DFT results

Task: estimate the r2SCAN result for rhombohedral ordered MgSe0.2S0.8 (space group No. 160) (temperature: 300, grain: 20).
Answer: LTC in the direction of easiest heat flow at 300 K from the phonon Boltzmann equation at the r2SCAN level 23.41 W m-1 K-1, r2SCAN-BTE orientationally averaged lattice thermal conductivity at 300 K in the isotopically pure limit 20.06 W m-1 K-1, four-phonon (4ph) share of scattering among the phonons responsible for heat transport at 300 K from the Peierls–Boltzmann equation in r2SCAN 10.8 %, Λ at κ_cum/κ_L = 0.5 (r2SCAN phonon BTE, 300 K) 49.1 nm, a-axis lattice thermal conductivity at 300 K (r2SCAN, phonon BTE) 23.41 W m-1 K-1 and lattice thermal conductivity along the b axis at 300 K (BTE, r2SCAN) 23.41 W m-1 K-1

Q: What does r2SCAN give for orthorhombic ZnGeN2 (space group No. 26) (temperature: 300, grain: 20)?
A: The LTC in the direction of easiest heat flow at 300 K from the phonon Boltzmann equation at the r2SCAN level is 84.30 W m-1 K-1, the r2SCAN-BTE orientationally averaged lattice thermal conductivity at 300 K in the isotopically pure limit is 80.54 W m-1 K-1, the four-phonon (4ph) share of scattering among the phonons responsible for heat transport at 300 K from the Peierls–Boltzmann equation in r2SCAN is 3.9 %, the Λ at κ_cum/κ_L = 0.5 (r2SCAN phonon BTE, 300 K) is 414.6 nm, the a-axis lattice thermal conductivity at 300 K (r2SCAN, phonon BTE) is 84.30 W m-1 K-1 and the lattice thermal conductivity along the b axis at 300 K (BTE, r2SCAN) is 59.79 W m-1 K-1.

Q: What does r2SCAN give for orthorhombic AlC2P (space group No. 26) (temperature: 300, grain: 20)?
A: The LTC in the direction of easiest heat flow at 300 K from the phonon Boltzmann equation at the r2SCAN level is 310.76 W m-1 K-1, the r2SCAN-BTE orientationally averaged lattice thermal conductivity at 300 K in the isotopically pure limit is 266.38 W m-1 K-1, the four-phonon (4ph) share of scattering among the phonons responsible for heat transport at 300 K from the Peierls–Boltzmann equation in r2SCAN is 2.0 %, the Λ at κ_cum/κ_L = 0.5 (r2SCAN phonon BTE, 300 K) is 538.6 nm, the a-axis lattice thermal conductivity at 300 K (r2SCAN, phonon BTE) is 310.76 W m-1 K-1 and the lattice thermal conductivity along the b axis at 300 K (BTE, r2SCAN) is 229.31 W m-1 K-1.

Task: estimate the r²SCAN+rVV10 result for hexagonal VSi2N4 (space group No. 194) (temperature: 300) (remark: without scattering by spins).
Answer: LTC in the direction of easiest heat flow at 300 K from the phonon Boltzmann equation at the r2SCAN level 189.36 W m-1 K-1, r2SCAN-BTE orientationally averaged lattice thermal conductivity at 300 K in the isotopically pure limit 134.75 W m-1 K-1, a-axis lattice thermal conductivity at 300 K (r2SCAN, phonon BTE) 189.36 W m-1 K-1, lattice thermal conductivity along the b axis at 300 K (BTE, r2SCAN) 189.36 W m-1 K-1 and lattice thermal conductivity κ_L in the c direction at 300 K from the phonon BTE with the r2SCAN functional 9.60 W m-1 K-1

Q: What does r2SCAN give for ZrSn3O8 (space group P2)?
A: The LTC in the direction of easiest heat flow at 300 K from the phonon Boltzmann equation at the r2SCAN level is 17.42 W m-1 K-1.

Task: estimate the r2SCAN result for delafossite AuAlO2 (space group No. 166) (temperature: 300).
Answer: LTC in the direction of easiest heat flow at 300 K from the phonon Boltzmann equation at the r2SCAN level 40.02 W m-1 K-1, r2SCAN-BTE orientationally averaged lattice thermal conductivity at 300 K in the isotopically pure limit 38.21 W m-1 K-1, four-phonon (4ph) share of scattering among the phonons responsible for heat transport at 300 K from the Peierls–Boltzmann equation in r2SCAN 12.5 %, Λ at κ_cum/κ_L = 0.5 (r2SCAN phonon BTE, 300 K) 47.1 nm, a-axis lattice thermal conductivity at 300 K (r2SCAN, phonon BTE) 40.02 W m-1 K-1 and lattice thermal conductivity along the b axis at 300 K (BTE, r2SCAN) 40.02 W m-1 K-1

Q: What does r²SCAN+rVV10 give for orthorhombic CsRbHfO3 (cesium rubidium hafnium oxide) (space group No. 62) (temperature: 300)?
A: The LTC in the direction of easiest heat flow at 300 K from the phonon Boltzmann equation at the r2SCAN level is 2.30 W m-1 K-1, the r2SCAN-BTE orientationally averaged lattice thermal conductivity at 300 K in the isotopically pure limit is 1.56 W m-1 K-1, the four-phonon (4ph) share of scattering among the phonons responsible for heat transport at 300 K from the Peierls–Boltzmann equation in r2SCAN is 12.8 %, the Λ at κ_cum/κ_L = 0.5 (r2SCAN phonon BTE, 300 K) is 5.0 nm, the a-axis lattice thermal conductivity at 300 K (r2SCAN, phonon BTE) is 1.15 W m-1 K-1 and the lattice thermal conductivity along the b axis at 300 K (BTE, r2SCAN) is 2.30 W m-1 K-1.

Task: estimate the r²SCAN+rVV10 result for orthorhombic SnAs2 (tin arsenide) (space group No. 55) (temperature: 300).
Answer: LTC in the direction of easiest heat flow at 300 K from the phonon Boltzmann equation at the r2SCAN level 16.71 W m-1 K-1, r2SCAN-BTE orientationally averaged lattice thermal conductivity at 300 K in the isotopically pure limit 7.09 W m-1 K-1, four-phonon (4ph) share of scattering among the phonons responsible for heat transport at 300 K from the Peierls–Boltzmann equation in r2SCAN 8.5 %, Λ at κ_cum/κ_L = 0.5 (r2SCAN phonon BTE, 300 K) 49.3 nm, a-axis lattice thermal conductivity at 300 K (r2SCAN, phonon BTE) 1.21 W m-1 K-1 and lattice thermal conductivity along the b axis at 300 K (BTE, r2SCAN) 2.56 W m-1 K-1